Calculated properties

Compound & Space group & Functional & Remark & Energy relative to the composition-weighted average of TaCr2 and NbCr2 in their Fd-3m forms [meV/atom] \\
\hline
TaNbCr4 & I-4m2 & DFT-LDA & doubtful: it includes the strain energy of another functional's geometry & -0.242 \\